Calculated properties

| Formula | Space group | System | Theory | Calculated energy band gap [eV] |
|---|---|---|---|---|
| Ag2Al3 (0001) | R-3m, No. 166 | 10.8 Å slab | r²SCAN | 0.00 |